DFT results

Crystal  Space group  System  Functional  Result
monoclinic TlSb<sub>3</sub>S<sub>5</sub>  P2<sub>1</sub>/c, no. 14  -  r²SCAN+rVV10  net magnetization 0.00 μB per atom
orthorhombic Mn<sub>2</sub>PdAl<sub>2</sub>B<sub>2</sub>  Cmmm, no. 65  j: 0.95, double counting: fixed, bands: r2scan, kelvin: 600  r²SCAN+DMFT at 600 K with J = 0.95 eV and a fixed double counting  sensitivity of the electrical resistivity to a factor-of-ten decrease in the assumed scattering rate 16 %; paramagnetic PF (DMFT, 600 K) 0.0 μW/(cm K²); paramagnetic DMFT electronic thermal conductivity at 600 K 10.6 W m-1 K-1
orthorhombic PaTe<sub>5</sub>(0 4 1)  Cmcm, no. 63  -  r²SCAN+rVV10  E<sub>surf</sub> 0.22 J m⁻²
rhombohedral CaLa<sub>3</sub>ZnAl<sub>5</sub>Th<sub>4</sub>Si<sub>6</sub>O<sub>10</sub>  R3m, no. 160  -  r²SCAN  formation energy from the elements -2.27 eV/atom
tetragonal RbBaTiNbO<sub>6</sub>  P4mm, no. 99  -  r²SCAN+rVV10  volume 13.2 A^3/atom
tetragonal CuAlSi<sub>2</sub>As<sub>4</sub>  I-4, no. 82  -  r²SCAN with the gap of HSE06, with independent particles  k (film, λ = 365 nm) 1.85; index of refraction of the film at 365 nm 3.75
tetragonal In<sub>3</sub>SbSe<sub>2</sub>  I4/mmm, no. 139  -  r²SCAN+rVV10  formation energy from the elements -0.44 eV/atom
GaVO4  I-4  -  DD-r²SCANH with spin-orbit coupling  computed band gap 7.10 eV